Simulation summary

The Se_Ir defect in rutile-type IrO2 (25% Se doping) was studied in DFT (LDA), where its near-Fermi-level density of states (DOS, window half-width ≈ 0.4 eV) equals 0.458 states/eV per atom.